Calculated properties

Na4Br3Cl (space group Pm-3m) / LDA / alloy formation enthalpy from the Fm-3m parent compounds NaCl and NaBr: 10.41 meV per atom
cerium yttrium rhodium phosphide (CeY₃Rh₄P₄) (space group C2, monoclinic) / SOGGA / density of states within about 0.4 eV of the Fermi energy: 0.967 states/eV per atom
ordered Ba₀.₂₅Ca₀.₇₅Al₂ (space group P3m1, trigonal), titanium atom occupying a calcium lattice site (next to 12 Al, 3 Ba and 1 Ca), 1 in 9 / vdW-DF-cx / density of states within about 0.4 eV of the Fermi energy: 0.525 states/eV per atom / spin polarization near the Fermi level: -0.01 % / net spin magnetization integrated over the cell: 0.751 Bohr magnetons / maximum spin magnetic moment on a single atom: 0.649 Bohr magnetons
HfNiSb (space group Pmma) / rVV10 / V/N: 22 Å^3/atom
InGa₂BAs₄ (space group R3m, rhombohedral) / GGA-PBEsol (remark: without LO-TO splitting) / maximum zone-center phonon frequency (no LO-TO splitting): 613 cm-1
WAl5 (space group P6322), Cr substituting for W, 1 in 6 / AM05 / density of states within about 0.4 eV of the Fermi energy: 0.206 states/eV per atom
ScFe4Si2 (space group P42/mnm), (001) surface, 5.6 Å film / HISS / calculated Eg: 0.0 eV
Y₈CTe₄Se₃ (space group R-3m, rhombohedral) / r²SCAN / density of states within about 0.4 eV of the Fermi energy: 0.342 states/eV per atom
zirconium silicide (ZrSi₂) (space group C2/c, monoclinic), arsenic atom occupying a silicon lattice site (next to 2 Si and 6 Zr), 1 in 20 / LDA / density of states within about 0.4 eV of the Fermi energy: 0.316 states/eV per atom
IrNiCu₂ intermetallic (space group P4mm, tetragonal), (110) face, 9.2 Å film / HSE / calculated Eg: 0.0 eV
lanthanum scandium tantalum oxide (La₂ScTaO₇) (space group Imma, orthorhombic) / r²SCAN / unit-cell parameter a: 7.511 Å / b: 7.590 Å / unit cell dimension c: 10.67 Å
ordered GaP₀.₇₅Sb₀.₂₅ (space group P1, triclinic), tin atom occupying an antimony lattice site, 1 in 4 / HSE / calculated widest DOS gap near the Fermi level EF: 0.339 eV / calculated occupied-unoccupied gap: 0.000 eV